According to r2SCAN0, K2SO4 (Pnma) has an ω_max(Γ) with LO-TO splitting of 1244 cm⁻¹.